First-principles data

Mn9O8F2 (Amm2) was studied in r²SCAN+U, where its calculated density equals 4.39 g/cm^3 and its E_compound − E_competing phases equals 36 meV/atom.
Within r2SCAN meta-GGA, monoclinic Rb2KInF6 is found to have a calculated density of 3.89 g/cm^3, an E_compound − E_competing phases of -14 meV/atom and a cohesive energy (E_coh) of 4.00 eV atom⁻¹.
Within r2SCAN meta-GGA, KFeAs2 (potassium iron arsenide) (P21/m) is found to have a calculated density of 4.18 g/cm^3, a cohesive energy (E_coh) of 3.18 eV atom⁻¹ and a DOS at the Fermi level of 0.19 per eV per atom.
strontium chromium rhenium oxide double perovskite (I4/m) was studied in r²SCAN+U, where its calculated density equals 7.09 g/cm^3 and its DOS at the Fermi level equals 0.27 per eV per atom.
Within r2SCAN meta-GGA, EuTc5H4 (europium technetium hydride) (Cmmm) is found to have a calculated density of 9.19 g/cm^3, an E_compound − E_competing phases of 339 meV/atom, a cohesive energy (E_coh) of 4.23 eV atom⁻¹ and a DOS at the Fermi level of 0.65 per eV per atom.
Na3W2Mo2O13 (sodium tungsten molybdenum oxide) (I4/mmm) was studied in r2SCAN meta-GGA, where its calculated density equals 5.66 g/cm^3, its cohesive energy (E_coh) equals 5.59 eV atom⁻¹ and its DOS at the Fermi level equals 0.061 per eV per atom.
TlCuTe (thallium copper telluride) (P4/nmm) was studied in r2SCAN meta-GGA, where its calculated density equals 8.16 g/cm^3, its E_compound − E_competing phases equals 56 meV/atom and its cohesive energy (E_coh) equals 2.92 eV atom⁻¹.
In experiments on Al2SiO2N2 (β, P63/m), the density is 3.046 g/cm³ (calculated from lattice parameters). Within r2SCAN meta-GGA, Al2SiO2N2 (R3m) is found to have a calculated density of 3.85 g/cm^3, an E_compound − E_competing phases of 133 meV/atom and a cohesive energy (E_coh) of 6.05 eV atom⁻¹.
Cs3NiF6 (C2/m) was studied in r²SCAN+U, where its calculated density equals 4.68 g/cm^3 and its E_compound − E_competing phases equals 9 meV/atom.
Within r2SCAN meta-GGA, Th2(CN2)N2 (P-1) (no spin) is found to have a calculated density of 8.23 g/cm^3 and a cohesive energy (E_coh) of 6.95 eV atom⁻¹.
Within r2SCAN meta-GGA, CoFeN2 (cobalt iron nitride) (I-42d) is found to have a calculated density of 5.77 g/cm^3, an E_compound − E_competing phases of 136 meV/atom, a cohesive energy (E_coh) of 4.72 eV atom⁻¹ and a DOS at the Fermi level of 0.29 per eV per atom.
Within r2SCAN meta-GGA, intermetallic Ba5Pt2Cd (I4/mcm) is found to have a calculated density of 6.50 g/cm^3 and a cohesive energy (E_coh) of 3.42 eV atom⁻¹.
CsInF3 (cesium indium fluoride) (Fm-3m) was studied in r2SCAN meta-GGA, where its calculated density equals 4.88 g/cm^3, its E_compound − E_competing phases equals 6 meV/atom and its cohesive energy (E_coh) equals 3.87 eV atom⁻¹.
Mn2Ni4AlSi (manganese nickel aluminum silicide) (P4/mmm) was studied in r2SCAN meta-GGA, where its calculated density equals 7.11 g/cm^3, its cohesive energy (E_coh) equals 4.65 eV atom⁻¹ and its DOS at the Fermi level equals 0.36 per eV per atom.
intermetallic CrNiRh (Imma) was studied in r2SCAN meta-GGA, where its calculated density equals 9.45 g/cm^3, its E_compound − E_competing phases equals 38 meV/atom, its cohesive energy (E_coh) equals 4.59 eV atom⁻¹ and its DOS at the Fermi level equals 1.05 per eV per atom.
intermetallic FeRh4 (I4/m) was studied in r2SCAN meta-GGA, where its calculated density equals 11.49 g/cm^3, its cohesive energy (E_coh) equals 5.35 eV atom⁻¹ and its DOS at the Fermi level equals 1.08 per eV per atom.
NaLi3(SO4)2 (P-3) was studied in r2SCAN meta-GGA, where its calculated density equals 2.68 g/cm^3, its E_compound − E_competing phases equals 30 meV/atom and its cohesive energy (E_coh) equals 4.46 eV atom⁻¹.
intermetallic LaNi4Sn2 (I4/mcm) was studied in r2SCAN meta-GGA, where its calculated density equals 8.66 g/cm^3, its E_compound − E_competing phases equals 6 meV/atom, its cohesive energy (E_coh) equals 4.56 eV atom⁻¹ and its DOS at the Fermi level equals 0.56 per eV per atom.
Experimentally, CdGeO3 (diopside type, C2/c) has a density of 5.7 g/cm³ (direct density measurement). cadmium metagermanate (P41) was studied in r2SCAN meta-GGA, where its calculated density equals 3.98 g/cm^3, its E_compound − E_competing phases equals 91 meV/atom and its cohesive energy (E_coh) equals 4.25 eV atom⁻¹.
Within r²SCAN+rVV10, potassium hexachloroniobate(V) (F-43m) is found to have a calculated density of 2.46 g/cm^3, an E_compound − E_competing phases of 23 meV/atom and a cohesive energy (E_coh) of 3.72 eV atom⁻¹.
Within r²SCAN+rVV10, ZrTiN2Cl2 (Pmm2) is found to have a calculated density of 3.63 g/cm^3, an E_compound − E_competing phases of 68 meV/atom and a cohesive energy (E_coh) of 5.82 eV atom⁻¹.
Within r2SCAN meta-GGA, Mn3Ni2Al (P4/mmm) is found to have a calculated density of 6.63 g/cm^3, an E_compound − E_competing phases of 29 meV/atom, a cohesive energy (E_coh) of 4.07 eV atom⁻¹ and a DOS at the Fermi level of 0.59 per eV per atom.
Within r²SCAN+rVV10, Cu2MoSe4 (copper molybdenum selenide) (P-42m) is found to have a calculated density of 5.40 g/cm^3 and a cohesive energy (E_coh) of 3.97 eV atom⁻¹.
BaNd2NiO5 (Immm) was studied in r²SCAN+rVV10, where its calculated density equals 7.12 g/cm^3 and its E_compound − E_competing phases equals -13 meV/atom.
In experiments on Sn (I41/amd), the cohesive energy is 303 kJ/mol (atomisation enthalpy). In experiments on Sn (white tin, I41/amd), the density is 7.29 g/cm³ (288 K). tin (C2/m) was studied in r2SCAN meta-GGA, where its calculated density equals 5.70 g/cm^3, its E_compound − E_competing phases equals 49 meV/atom, its cohesive energy (E_coh) equals 3.21 eV atom⁻¹ and its DOS at the Fermi level equals 0.11 per eV per atom.
intermetallic Ca6La3Os (P21/m) was studied in r2SCAN meta-GGA, where its calculated density equals 3.44 g/cm^3, its cohesive energy (E_coh) equals 3.28 eV atom⁻¹ and its DOS at the Fermi level equals 1.00 per eV per atom.
Within GGA-PBEsol, LiNi2H2 (lithium nickel hydride) (P-3m1) is found to have a calculated density of 5.74 g/cm^3 and a DOS at the Fermi level of 0.34 per eV per atom.
Within r2SCAN meta-GGA, half-Heusler YAuSn (F-43m) is found to have a calculated density of 8.95 g/cm^3, an E_compound − E_competing phases of -176 meV/atom and a cohesive energy (E_coh) of 4.56 eV atom⁻¹.
NaLaTc2O6 (sodium lanthanum technetium oxide) (R32) was studied in r2SCAN meta-GGA, where its calculated density equals 6.31 g/cm^3, its E_compound − E_competing phases equals -28 meV/atom and its cohesive energy (E_coh) equals 5.75 eV atom⁻¹.
Within r2SCAN meta-GGA, Hf2TiB4 (hafnium titanium boride) (Immm) is found to have a calculated density of 9.62 g/cm^3, a cohesive energy (E_coh) of 6.91 eV atom⁻¹ and a DOS at the Fermi level of 0.362 per eV per atom.
RbTlIn2S4 (P4/mcc) was studied in r2SCAN meta-GGA, where its calculated density equals 5.00 g/cm^3, its E_compound − E_competing phases equals 30 meV/atom and its cohesive energy (E_coh) equals 3.34 eV atom⁻¹.
Experiment gives CsEuGeS4 (orthorhombic) a density of 4.173 g/cm³ (single crystal, X-ray density). Within r²SCAN+rVV10, CsEuGeS4 (P21) is found to have a calculated density of 4.10 g/cm^3, an E_compound − E_competing phases of 10 meV/atom, a cohesive energy (E_coh) of 4.14 eV atom⁻¹ and a DOS at the Fermi level of 0.22 per eV per atom.